AuMg₈Pd₂Pt₄Zn [#10]; hybrid DFT (HSE06); calculated band gap 0.00 eV
Ga₃MgNi₄ [#166], at 8 gigapascals; optPBE-vdW; calculated band gap 0.00 eV
In₆O₁₂W [#148], biaxially strained by +1.5% in the (112̄0) plane; hybrid DFT (HSE06); calculated band gap 3.51 eV
magnesium pyrovanadate (Mg₂V₂O₇) [#2]; hybrid DFT (HSE06); calculated band gap 4.57 eV
Cs₂H₆Si [#225], +1% uniaxial deformation along [001]; M08-SO; calculated band gap 5.05 eV
delafossite silver gallium oxide [#166]; MN12-SX; calculated band gap 2.09 eV; vs experimental value: band gap = 2.4 eV (α)
AsAuCuK₄P [#8], at 1 gigapascals; hybrid DFT (HSE06); calculated band gap 1.72 eV
AsSc₂Te [#166], +1% uniaxial deformation along [112̄0]; hybrid DFT (HSE06); calculated band gap 0.00 eV
MoO₁₂Y₆ [#148]; hybrid DFT (HSE06); calculated band gap 3.83 eV
C₂N₂S [#61], biaxially strained by +2% in the (100) plane; RS-DDH; calculated band gap 6.69 eV
AuVS2 [R-3m], at 5 GPa; AM05; calculated band gap 0.00 eV
Co3Ni4Pd [P2/m]; hybrid DFT (HSE06); calculated band gap 0.00 eV
CoMo₆Ta₂ [#12]; hybrid DFT (HSE06); calculated band gap 0.00 eV
AuCuIn₈Ni₂ [#89], shear strain of +2.25% between the [001] and [110] directions; HSEsol; calculated band gap 0.00 eV
BrPoSb [#156]; HSE06+D3(BJ); calculated band gap 0.51 eV
LuSi₂Y [#38]; HSEsol; calculated band gap 0.00 eV